1. C dangling bond (backed by three C, a C on a Si site of the top layer) with added O near the interface of SiO2 on the polar faces of 4H-SiC (model 4), at a depth of 1.1 Å in 4H-SiC, measured from interface 1 between its Si face (0001) and SiO2: HISS (remark: one site in one model; the site was built around H, so may be tight; a lower structure may be missing; the defect moves or rebonds away from this site; its depth differs with its charge; not checked against measurements) detachment energy of oxygen as a free atom, with the charge state staying at -1 6.11 eV, E_bind(O) (isolated-atom reference, exothermic positive, E_F = E_CBM of 4H-SiC) 5.83 eV
2. a Si dangling bond (backed by two N and one O) with added O near the interface of Si4O5N2 on Si(001), 4.1 Å into the amorphous Si4O5N2 from interface 1: DFT (r2SCAN) (remark: one site in one model; the site was built around H, so may be tight; a lower structure may be missing; the passivant also bonds to other atoms; its rebonding leaves an atom further out short of a bond; not checked against measurements) detachment energy of oxygen as a free atom, with the charge state staying at +1 7.03 eV, detachment energy of oxygen as a free atom, with the charge state staying at 0 6.63 eV, detachment energy of oxygen as a free atom, with the charge state staying at -1 6.96 eV, O binding energy with respect to the isolated atom, Fermi energy at the valence-band edge of Si (positive if binding is favourable) 6.63 eV, O binding energy with respect to the isolated atom, Fermi energy at the centre of the Si band gap (positive if binding is favourable) 6.63 eV, O detachment energy to a free atom (electron chemical potential at the Si conduction band bottom, positive if bound) 6.65 eV